Simulation summary

Calculations on the point defect Oᵢ⁰ in ordered Cd₀.₅Hg₀.₅Se (P1) (24-atom simulation cell, with respect to the elemental phases) with MACE-MPA-0 (machine-learned potential) yield a defect formation energy of 0.0 eV. Calculations on a (100)-oriented surface of lutetium nickel borocarbide (LuNi₂B₂C) (I4/mmm) (d_slab = 3.5 Å) with r2SCAN yield a work function of 4.6 eV. With PBE, we obtain for a (001)-oriented surface of Ta₂NbGe₆ (tantalum niobium germanide) (C222) (d_slab = 6.8 Å) a work function of 4.3 eV. With PBEsol, we obtain for the (010) surface of NiCu3 (C2/m) (7.5 Å film) a surface energy of 2.1 J/m². With WC, we obtain for the (110) surface of TaW (Pm-3m) (4.6 Å film) a theoretical band gap of 0.0 eV. With PET-OMat-S (machine-learned potential), we obtain for SiSn (Pmm2) a volume of 28 Å³ per atom. Calculations on MoGeSi (I4mm) with PBE yield an energy of formation of -0.3 eV per atom. With PBEsol, we obtain for a (010)-oriented surface of NiCuAl intermetallic (Imm2) (d_slab = 9.8 Å) a work function of 4.6 eV. Calculations on a (010)-oriented surface of CoNiSi₂ (cobalt nickel silicide) (Pmc2₁) (d_slab = 5.8 Å) with r2SCAN yield a density of states within about 0.2 eV of the Fermi level of 0.721 states/eV per atom. Calculations on a (001)-oriented surface of orthorhombic indium(II) sulfide (d_slab = 3.9 Å) with PBE+D4 yield an electron affinity of 4.1 eV. With PBEsol, we obtain for scandium orthoaluminate (ScAlO₃) (R3c) (remark: doubtful: it includes the strain energy of another functional's geometry) an energy of formation of -3.4 eV per atom. Calculations on the point defect Pb_{Sn} (site 1 of 3) in Au₂CuSn₃ intermetallic (P-3m1) (1 of 18 replaced) with PBE (remark: doubtful: it includes the strain energy of another functional's geometry) yield a substitution energy of 0.2 eV.